{"compound": "H-passivated Si(100)-2×1 surface made up of H–Si–Si–H dimers", "system": "those unreacted Si-H bonds that were held in place (4 per cell) around the step Si-H* + Hf(OMe)4 → Si-Hf(OMe)3* + MeOH, simulation cell of 1.2 nm²", "method": "finite-field PBEsol", "remark": "not checked against measurements; each bond is taken as a local mode", "total IR absorption intensity of these bonds' stretches in the step's initial state (E-field along the surface normal) [km/mol]": 55}
{"compound": "α-Al2O3", "space_group": "R-3c", "system": "Mg on Al's site next to Mg on Al's site, charge -1, spin 1/2, about C1 symmetry, nucleus: O with 3 Al at 1.84 to 1.92 Å and 1 Mg at 2.13 Å, 2.55 Å from the atom with the most spin", "method": "HSE06", "principal component of A(¹⁷O) with the smallest absolute value [MHz]": 0.91, "¹⁷O HFC principal value A_ii (second largest in magnitude) [MHz]": 0.97, "largest-magnitude principal value of the ¹⁷O hyperfine tensor [MHz]": -25.6, "A_iso^core(¹⁷O) [MHz]": 7.04}
{"compound": "the aqueous conversion of [WO2(C3H3O4)2(OH)]⁻ (distorted octahedral, singlet, ligand bound by 3 carboxyl O, protonated at carboxyl O ×2) to [WO(C3H2O4)(C3H3O4)(OH)2]⁻ (octahedral, singlet, ligand bound by 3 carboxyl O, protonated at carboxyl O)", "system": "balanced by liquid water; ligand, in any protonation state: malonate", "method": "ωB97M-V/SMD//B3LYP-D4 with no outer waters", "remark": "not checked against measurements", "standard Gibbs free energy change at 25 °C [kJ mol⁻¹]": -3.2}
{"compound": "bare (100)-oriented ZrN surface", "system": "ordered monolayer of the thiol C4H10S (R-SH → RS* + ½ H2, R = butyl), 3.18 molecules per square nanometre, with 1 in the computational cell", "method": "rev-vdW-DF2", "remark": "this kind of calculation missed its lab check; such changes were mostly too negative", "work function difference (coated minus uncoated) [eV]": 0.76}